(10-11)-oriented MgZn4InAlO8 surface in R3m / r2SCAN / γ_surf: 1.16 J/m2
W2MoB3 in Cmcm / vdW-DF-cx / average volume per atom: 10.3 Å³ per atom
SrBi2O4 in C2/m / r²SCANh / magnetic moment: 0.00 Bohr magnetons per atom
ZnGa4ON4 in P63mc / r2SCAN / E_form: -0.83 eV per atom
(100)-oriented orthorhombic aluminum molybdate surface / r2SCAN / γ_surf: 0.37 J/m2
FeAl (iron monoaluminide) in P4/mmm, (110)-oriented surface / r2SCAN / WF: 4.58 eV
HfTaW3Re in R3m / PBEsol / shear modulus: 91 GPa / E: 246 GPa
chalcopyrite zinc tin nitride / r²SCAN+rVV10 / average volume per atom: 13.4 Å³ per atom
SrGe3Se4 in R3m / B3LYP / high-frequency relative permittivity: 8.37 / lowest optical phonon frequency ω_opt(Γ): 47 cm⁻¹ / highest Γ-point phonon frequency including LO–TO splitting: 214 cm⁻¹
Zr3RuOs2 in P-3m1 / r2SCAN / average volume per atom: 17.5 Å³ per atom
Ti6O11 in P1 / derived from Berry phases for the Born charges (r²SCAN+U) / max. principal BEC of Ti: 8.97 e
Ba2SrAu2Al2O5 in P1 / r2SCAN / maximum over directions of the r2SCAN lattice thermal conductivity (LTC) at 300 K: 0.94 W m-1 K-1
(11-20)-oriented CsRu(CN)3 surface in R3m / r²SCAN+rVV10 / γ_surf: 0.74 J/m2
(10-11)-oriented BaAs2O6 surface in P-31m / r2SCAN / γ_surf: 0.62 J/m2
(10-1)-oriented CsWOF6 surface in Cm / r²SCAN+rVV10 / γ_surf: 0.24 J/m2
Tc3N in P-6m2, spin-orbit: if heavy / r²SCAN with the coupling to phonons / γ (r2SCAN, with SOC correction if any): 7.02 mJ/(mol K²)